Task: estimate the DFT-LDA result for InCr₂(110) (I4/mmm) (film thickness 10.6 Å).
Answer: density of states N(E) averaged over approximately E_F ± 0.2 eV 1.035 states/eV per atom

Q: What does DFT (r2SCAN) give for rutile IrO₂(110) (film thickness 12.8 Å)?
A: The density of states N(E) averaged over approximately E_F ± 0.2 eV is 0.545 states/eV per atom.

Q: What does AM05 give for the (010) surface of InSn (C2/m) (8.5 Å film) (remark: doubtful: the average over energy may be far from the value at the Fermi level itself, and can even change the other way)?
A: The density of states N(E) averaged over approximately E_F ± 0.2 eV is 0.467 states/eV per atom.

Q: What does DFT (PBE) give for rock salt ZrN(110) (film thickness 8.1 Å)?
A: The density of states N(E) averaged over approximately E_F ± 0.2 eV is 0.545 states/eV per atom.

Q: What does optB88-vdW give for 1T-PtSe₂?
A: The density of states N(E) averaged over approximately E_F ± 0.2 eV is 0.237 states/eV per atom and the mean Fermi speed is 3.690 10⁵ m/s.

Q: What does DFT (PBEsol) give for Ru₂LaP₂ (I4/mmm)?
A: The density of states N(E) averaged over approximately E_F ± 0.2 eV is 0.497 states/eV per atom.

Q: What does r²SCAN+D3(BJ) give for Al₃Ba₃SiGe₂(101̄0) (R32) (film thickness 8.7 Å)?
A: The density of states N(E) averaged over approximately E_F ± 0.2 eV is 0.532 states/eV per atom.

Task: estimate the DFT (PBE) result for PtPdZn2 (Pmmm).
Answer: density of states N(E) averaged over approximately E_F ± 0.2 eV 0.197 states/eV per atom and mean Fermi speed 10.51 10⁵ m/s